Within r2SCAN meta-GGA, orthorhombic CrMnTe₂ [Pmma] (optimized starting from Pmc2_1) is found to have a total-energy difference E − E_Pmma of 0.000 meV/atom.
Within r2SCAN meta-GGA, zinc-blende Si₀.₅Ge₀.₅ is found to have a total-energy difference E − E_Pmma of 7.01 meV/atom.